| formula | space group | system | theory | result |
|---|---|---|---|---|
| NiRu2 | I4/mmm | - | MACE-MPA-0 (machine-learned potential) | minimum optical phonon frequency ω_min at the Γ point (imaginary modes negative) 148.7 cm^-1 |
| Cd2MgSe3 | I-4m2 | - | DFT-PBEsol | minimum optical phonon frequency ω_min at the Γ point (imaginary modes negative) 41.38 cm^-1 |
| HfGe2SiO8 | C2 | - | MACE-MPA-0 (machine-learned potential) | minimum optical phonon frequency ω_min at the Γ point (imaginary modes negative) 50.08 cm^-1 |
| ordered Y3Sc0.5In0.5N4 | C2/m | - | SevenNet-l3i5+D3(BJ) (machine-learned potential) | minimum optical phonon frequency ω_min at the Γ point (imaginary modes negative) 97.78 cm^-1 |
| ordered In0.5Al0.5As0.5Sb0.5 | Pm | - | DFT-r2SCAN | minimum optical phonon frequency ω_min at the Γ point (imaginary modes negative) 45.40 cm^-1 |
| LuGa3O6 | R3 | - | DFT-PBE | minimum optical phonon frequency ω_min at the Γ point (imaginary modes negative) 124.9 cm^-1 |
| LaYO3 | P-3m1 | - | DFT-PBEsol | minimum optical phonon frequency ω_min at the Γ point (imaginary modes negative) 72.21 cm^-1; direction-averaged optical dielectric constant 4.717; zero-frequency electronic refractive index (directional average) 2.172; double refraction (n_e − n_o) -0.034 |
| gallium(III) antimonide-I | - | +3% biaxial strain in the (001) plane | vdW-DF2 | minimum optical phonon frequency ω_min at the Γ point (imaginary modes negative) 168.3 cm^-1 |
| WZ indium(III) arsenide | - | +0.75% shear strain between [1-100] and [11-20] | DFT-PBEsol | minimum optical phonon frequency ω_min at the Γ point (imaginary modes negative) 37.37 cm^-1 |
| KTe2Se6 | R-3m | - | PET-MAD-S 1.6 (machine-learned potential) | minimum optical phonon frequency ω_min at the Γ point (imaginary modes negative) -58.53 cm^-1 |
| NbMnCoAl | F-43m | - | DFT-r2SCAN | minimum optical phonon frequency ω_min at the Γ point (imaginary modes negative) 235.0 cm^-1 |
| wurtzite CdTe | P63mc | - | WC | minimum optical phonon frequency ω_min at the Γ point (imaginary modes negative) 25.52 cm^-1 |
| ZrSiC2 | P63mc | - | MACE-MPA-0 (machine-learned potential) | minimum optical phonon frequency ω_min at the Γ point (imaginary modes negative) 58.97 cm^-1 |
| CoCuAg2 | P4/mmm | - | SevenNet-l3i5 (machine-learned potential) | minimum optical phonon frequency ω_min at the Γ point (imaginary modes negative) 79.66 cm^-1 |
| YScPb | I4/mmm | on the lattice of YScGe | DFT-PBE | minimum optical phonon frequency ω_min at the Γ point (imaginary modes negative) 64.15 cm^-1 |
| ZrS2 (zirconium(IV) sulfide) | - | atomically thin sheet, on the lattice of ZrSe2 | DFT-PBE | minimum optical phonon frequency ω_min at the Γ point (imaginary modes negative) 126.7 cm^-1 |
| S (sulphur) | P3121 | - | DFT-r2SCAN | minimum optical phonon frequency ω_min at the Γ point (imaginary modes negative) 98.81 cm^-1 |
| Au3Sn | Fm-3m | on the lattice of Au3Pb | DFT-r2SCAN | minimum optical phonon frequency ω_min at the Γ point (imaginary modes negative) 55.76 cm^-1 |
| RuCu2Al6 | I4/mmm | - | MACE-MPA-0 (machine-learned potential) | minimum optical phonon frequency ω_min at the Γ point (imaginary modes negative) 100.1 cm^-1 |
| ScSbSeTe2 | - | atomically thin sheet, -2.4% biaxial strain in its plane | PET-OMAD-S (machine-learned potential) | minimum optical phonon frequency ω_min at the Γ point (imaginary modes negative) 45.91 cm^-1 |
| ordered AlSe0.5S0.5 | - | atomically thin sheet | DFT-r2SCAN | minimum optical phonon frequency ω_min at the Γ point (imaginary modes negative) 77.05 cm^-1 |
| Ga3As2Sb | Imm2 | -3% biaxial strain in the (100) plane | revPBE+D3(BJ) | minimum optical phonon frequency ω_min at the Γ point (imaginary modes negative) 52.54 cm^-1 |
| NbTa2CN2 | P-6m2 | - | PET-OMAD-S (machine-learned potential) | minimum optical phonon frequency ω_min at the Γ point (imaginary modes negative) 116.9 cm^-1 |
| GeSi3 | R3m | +2% biaxial strain in the (0001) plane | DFT-PBEsol | minimum optical phonon frequency ω_min at the Γ point (imaginary modes negative) 88.95 cm^-1 |